Calculated properties

[r2SCAN+rVV10] C17H13NOS2 (P-1): mean Bader basin volume (C) = 10.4 Å³, mean Bader basin volume (H) = 6.3 Å³, mean Bader basin volume (O) = 17.6 Å³, mean Bader basin volume (N) = 11.2 Å³, mean Bader basin volume (S) = 27.3 Å³
[r²SCAN] Zr2PdSb (P2_1/m): reflectance (450 nm) = 46 %, reflectance (550 nm) = 43 %, reflectance (633 nm) = 45 %, reflectance (650 nm) = 45 %
[r²SCAN] Mg2PdBi (P4/mmm): states at the Fermi level = 0.35 per eV per atom
[r²SCAN] ScRh2P2 (I4/mmm): nearest neighbours (P–P) = 2.13 Å, nearest neighbours (Rh–P) = 2.36 Å, nearest neighbours (Sc–P) = 2.96 Å